Relaxed structures from a DFT study of the reaction O-V(NMe2)3* + H2O → O-V(NMe2)2(OH)* + HNMe2 (co-reactant's ligand exchange; following O-H* + V(NMe2)4 → O-V(NMe2)3* + HNMe2; the grafted V is bonded to one O of the surface) on α-cristobalite SiO2(101) with 4.9 single silanols per nm²

They can include metastable forms and reference structures, such as a clean host or a free molecule. Learned potentials proposed many of the starting structures, and made any amorphous part.

A slab (C4H28N2O65Si32V, net moment 1 μB), relaxed in r2SCAN+rVV10 with the first 40 atoms held:
132
Lattice="12.8567 0 0 -2.0524 12.6918 0 0 0 25" pbc="T T F"
H 7.08 2.814 6
H 3.353 5.987 6
H -0.375 9.16 6
H 8.755 12.333 6
H 1.73 0.184 6.474
H 10.859 3.357 6.474
H 7.132 6.53 6.474
H 3.405 9.703 6.474
O 5.86 1.102 7.332
O 2.133 4.275 7.332
O 11.262 7.448 7.332
O 7.535 10.621 7.332
Si 6.589 2.542 7.355
Si 2.862 5.715 7.355
Si -0.866 8.888 7.355
Si 8.264 12.061 7.355
Si 2.254 0.294 7.843
O 9.266 0.518 7.774
Si 11.383 3.467 7.843
O 5.539 3.691 7.774
Si 7.656 6.64 7.843
O 1.812 6.864 7.774
Si 3.929 9.813 7.843
O 10.942 10.037 7.774
O 0 2.816 7.898
O 9.129 5.989 7.898
O 5.402 9.162 7.898
O 1.675 12.335 7.898
Si 5.232 0.017 8.345
O 2.383 1.84 8.29
Si 1.505 3.19 8.345
O 11.512 5.013 8.29
Si 10.634 6.363 8.345
O 7.785 8.186 8.29
Si 6.907 9.536 8.345
O 4.058 11.358 8.29
O 7.806 2.577 8.414
O 4.078 5.75 8.414
O 0.351 8.923 8.414
O 9.48 12.096 8.414
Si 9.101 1.72 8.849
Si 1.647 8.06 8.849
Si 10.784 11.243 8.85
O 10.41 2.669 8.865
Si 5.379 4.892 8.852
O 6.68 5.85 8.862
O 2.95 9.016 8.866
O -0.773 12.198 8.864
O 5.226 0.654 9.83
O 1.541 3.815 9.83
O 10.678 7.012 9.819
O 6.93 10.158 9.835
O 8.869 1.156 10.342
O 5.206 4.314 10.347
O 1.422 7.439 10.323
O 10.62 10.699 10.366
O 9.26 5.305 11.209
Si 4.608 0.41 11.302
O 0.118 2.133 11.257
Si 0.905 3.553 11.284
Si 10.02 6.733 11.259
O 5.461 8.519 11.272
Si 6.271 9.92 11.289
O 1.773 11.679 11.283
O -0.137 4.744 11.618
O 8.986 7.921 11.606
O 5.284 11.146 11.633
O 3.589 1.601 11.69
Si 1.941 7.631 11.842
Si 9.403 1.342 11.856
Si 5.704 4.536 11.874
Si 11.087 10.859 11.903
O 10.875 0.692 11.982
O 3.408 6.992 12.028
O 7.178 3.918 12.102
O 5.828 6.104 12.238
O 2.07 9.198 12.184
O -0.294 10.271 12.18
O 9.559 2.901 12.26
O 5.803 0.425 12.386
Si 12.377 1.118 12.364
O 2.057 3.578 12.41
Si 8.724 4.281 12.352
O 11.181 6.752 12.387
Si 4.923 7.438 12.359
O 7.439 9.889 12.411
Si 1.289 10.591 12.384
O -1.685 12.417 12.385
Si 3.403 2.761 12.821
O 4.662 3.772 12.833
Si -0.365 5.876 12.751
O 0.906 6.875 12.836
Si 8.769 9.04 12.758
O 10.028 10.059 12.823
Si 5.071 12.273 12.785
O 8.4 0.571 12.852
O 12.489 1.854 13.812
O 8.939 4.991 13.808
O 1.659 11.165 13.846
O 4.966 8.064 13.854
H -0.886 12.514 14.127
H 9.841 4.957 14.155
O -0.711 5.167 14.178
H 8.657 7.366 14.23
O 8.547 8.323 14.198
H 5.807 8.387 14.191
O 4.9 11.606 14.25
O 3.272 2.17 14.311
H -0.364 4.277 14.31
H 4.058 11.157 14.387
H 0.108 1.394 14.522
H 2.582 1.508 14.523
H -1.188 8.656 14.832
O 1.528 0.109 14.985
H 10.988 10.233 15.27
H 4.975 0.58 15.406
V 0.762 11.498 15.401
C -1.237 9.418 15.621
H 1.075 8.055 15.74
N 0.085 9.901 15.971
C 4.918 0.374 16.474
C 0.954 8.856 16.48
H 11.135 8.964 16.495
H 1.941 9.256 16.716
N 1.8 12.12 16.763
H 3.834 12.671 16.804
H 4.736 1.327 16.985
H 0.532 8.412 17.391
C 1.657 11.837 18.175
H 0.873 11.1 18.341
H 2.6 11.454 18.586
H 3.453 0.056 18.729
